According to DFT (r2SCAN), Li(Ta) in cubic KTO (site fraction 1/8) has a total magnetic moment per cell of 4 μB and a highest spin magnetic moment among all atomic sites of 0.450 μB. According to r2SCAN+rVV10, Zn(Ga) in orthorhombic As2 Ga1 K2 Li1 (Cmce) (site fraction 1/4) (remark: doubtful) has a total magnetic moment per cell of 0.500 μB and a highest spin magnetic moment among all atomic sites of 0.045 μB. According to WC, Li(i)^0 in half-Heusler NbIrGe (24-atom supercell) (remark: doubtful) has a total magnetic moment per cell of 0.001 μB and a highest spin magnetic moment among all atomic sites of 0.000 μB. At the DFT-PBEsol level, Mg(Li) in orthorhombic lithium manganese(III) oxide (Fddd) (site fraction 1/8) (remark: doubtful) shows a total magnetic moment per cell of 0.333 μB and a highest spin magnetic moment among all atomic sites of 3.439 μB. According to r2SCAN+rVV10, Mn substituting for Sc in ScInTe3 (Cc) (1 in 6) (remark: doubtful: the moment doesn't fit the electron count, so bands are partly filled on this k-mesh) has a total magnetic moment per cell of 4.145 μB and a highest spin magnetic moment among all atomic sites of 4.324 μB. At the r2SCAN+rVV10 level, Re(Ge) (site 1 of 2) in orthorhombic germanium diselenide (Fdd2) (site fraction 1/12) shows a total magnetic moment per cell of 1 μB and a highest spin magnetic moment among all atomic sites of 0.607 μB. According to MS-B86bl, Zn(Cu) in CuAu-ordered copper aluminum diselenide (site fraction 1/8) (remark: doubtful) has a total magnetic moment per cell of 0.920 μB. According to DFT (r2SCAN), Pd substituting for W in WO3 (P-421m) (1 in 8) has a total magnetic moment per cell of 2 μB and a highest spin magnetic moment among all atomic sites of 0.786 μB. At the vdW-DF2 level, tin-site vanadium in trigonal Ba3 Hf1 O9 Sn2 (P-3m1) (site fraction 1/6) shows a total magnetic moment per cell of 1 μB and a highest spin magnetic moment among all atomic sites of 0.929 μB. According to DFT (LDA), Ge substituting for Ga (site 4 of 4) in Ga2S3 (Cm) (1 in 12) (remark: doubtful) has a total magnetic moment per cell of 0.333 μB and a highest spin magnetic moment among all atomic sites of 0.048 μB. At the DFT-PBEsol level, As(S) (next to 2 Be) in orthorhombic Be1 Hg1 S3 Zn1 (Imm2) (site fraction 1/15) shows a total magnetic moment per cell of 0.992 μB and a highest spin magnetic moment among all atomic sites of 0.178 μB. According to HISS, V(Fe)^0 in tetragonal Fe2 Ni1 Pt1 (I4/mmm) (32-atom supercell) (remark: doubtful) has a total magnetic moment per cell of 57.29 μB.